{"compound": "aqueous conversion of [WO2(C3H2O4)(OH)(H2O)]⁻ (distorted octahedral, singlet, ligand bound by 2 carboxyl O) to [WO2(C3H2O4)(OH)]⁻ (trigonal bipyramidal, singlet, ligand bound by 2 carboxyl O)", "system": "balanced by liquid water; ligand, in any protonation state: malonate", "method": "LC-ωPBE-D3(BJ)/SMD//B3LYP-D4 with no outer waters", "remark": "not checked against measurements", "standard Gibbs energy change (ΔG°, 25 °C) [kJ mol⁻¹]": 5.6}